DFT results

With LAK, we obtain for moissanite-6H (silicon carbide) (initial symmetry P63mc) (remark: doubtful: it includes the strain energy of another functional's geometry) a total-energy difference E − E_R3m of -0.16 meV per atom.